orthorhombic platinum copper fluoride (PtCuF₄) (Immm, no. 71), +1.5% [100] uniaxial strain | r2SCAN | longest distance from Pt to its first shell of neighbours 1.988 Å | mean transverse strain -0.320 %
orthorhombic Y-Pt-Ga compound Y₄PtGa₃ (Imm2, no. 44) | r2SCAN | longest distance from Pt to its first shell of neighbours 3.037 Å
orthorhombic Mo-Ir-Ag-Pt compound Mo₂IrAg₂Pt₃ (Pmm2, no. 25), -3% [001] uniaxial strain | r2SCAN | longest distance from Pt to its first shell of neighbours 2.830 Å | mean transverse strain 0.988 %
orthorhombic Mn-Pt compound MnPt₇ (Cmmm, no. 65), under biaxial strain of +0.75% in the (001) plane | PBEsol | longest distance from Pt to its first shell of neighbours 2.863 Å | strain normal to the (001) plane -0.979 %
Pt3Ag7 (C2/m), -0.75% biaxial strain in the (001) plane | r2SCAN | longest distance from Pt to its first shell of neighbours 2.903 Å | strain normal to the (001) plane 0.911 %
Fe5PtPdNi (Amm2), -0.5% biaxial strain in the (001) plane | PBEsol | longest distance from Pt to its first shell of neighbours 2.610 Å | strain normal to the (001) plane 0.684 %
monoclinic Pt-Co-Ni-Al compound Pt₂CoNiAl₆ (Pm, no. 6), under biaxial strain of +3% in the (001) plane | r2SCAN | longest distance from Pt to its first shell of neighbours 2.979 Å | strain normal to the (001) plane -2.115 %
monoclinic Pt₂K₂RbCsTe₄ (C2, no. 5), under biaxial strain of -1% in the (010) plane | HSE06 | longest distance from Pt to its first shell of neighbours 2.646 Å | strain normal to the (010) plane 0.527 %
ZrPt2Se6 (C2/m), +1.2% biaxial strain in the (001) plane | HSE06+D3 | longest distance from Pt to its first shell of neighbours 2.565 Å
monoclinic tin platinum selenide (SnPt₂Se₆) (C2/m, no. 12), +0.5% [010] uniaxial strain | r2SCAN+D3(BJ) | longest distance from Pt to its first shell of neighbours 2.522 Å | mean transverse strain -0.165 %
monoclinic zirconium nickel platinum germanide (Zr₄NiPt₃Ge₄) (Pm, no. 6), -3% [010] uniaxial strain | r2SCAN | longest distance from Pt to its first shell of neighbours 3.238 Å | mean transverse strain 1.010 %
triclinic Fe-Pt-Co-Pd compound Fe₈Pt₆CoPd (P1̄, no. 2), pressure: 5 GPa | r2SCAN | longest distance from Pt to its first shell of neighbours 2.789 Å | change in volume -2.267 %
monoclinic tin platinum sulfide (SnPt₃S₈) (C2/m, no. 12), under biaxial strain of -1.2% in the (100) plane | r2SCAN+rVV10 | longest distance from Pt to its first shell of neighbours 2.392 Å | strain normal to the (100) plane 2.038 %
orthorhombic Pt-Co-Ni compound PtCo₄Ni₃ (Pmm2, no. 25), under biaxial strain of -1% in the (010) plane | PBEsol | longest distance from Pt to its first shell of neighbours 2.579 Å | strain normal to the (010) plane 1.183 %
orthorhombic Pt-Pd-In compound Pt₃Pd₂In (Fddd, no. 70), under biaxial strain of -3% in the (001) plane | r2SCAN | longest distance from Pt to its first shell of neighbours 2.945 Å | strain normal to the (001) plane 4.334 %
monoclinic titanium tin platinum sulfide (TiSnPt₂S₈) (C2/m, no. 12), -0.8% [001] uniaxial strain | r2SCAN | longest distance from Pt to its first shell of neighbours 2.409 Å | mean transverse strain 0.184 %
Ti2Pt3 (Cmcm) | r2SCAN | longest distance from Pt to its first shell of neighbours 3.075 Å
monoclinic zirconium platinum sulfide (ZrPtS₄) (P2/m, no. 10), -1% [001] uniaxial strain | r2SCAN+D3(BJ) | longest distance from Pt to its first shell of neighbours 2.435 Å | mean transverse strain 0.209 %
monoclinic Co-Pt-Cu compound CoPtCu₅ (Cm, no. 8), under biaxial strain of +1% in the (001) plane | PBEsol | longest distance from Pt to its first shell of neighbours 2.637 Å | strain normal to the (001) plane -0.868 %
triclinic C₁₀H₁₄O₄Pt (P1̄, no. 2), pressure: 2 GPa | HSE06+D3 | longest distance from Pt to its first shell of neighbours 1.979 Å | change in volume -10.95 %
Pt2Ni3TiAl6 (Amm2) | r2SCAN | longest distance from Pt to its first shell of neighbours 3.321 Å
AuCd-type PtMo, under biaxial strain of +3% in the (001) plane | r2SCAN | longest distance from Pt to its first shell of neighbours 2.824 Å | strain normal to the (001) plane -2.025 %
Ir7Pt (Fmm2), +3% uniaxial strain along [001] | r2SCAN | longest distance from Pt to its first shell of neighbours 2.806 Å | mean transverse strain -0.822 %
triclinic Pt-Cu-Sn-Pb compound Pt₆Cu₈SnPb (P1̄, no. 2), under biaxial strain of -1.5% in the (001) plane | r2SCAN | longest distance from Pt to its first shell of neighbours 2.854 Å | strain normal to the (001) plane 1.724 %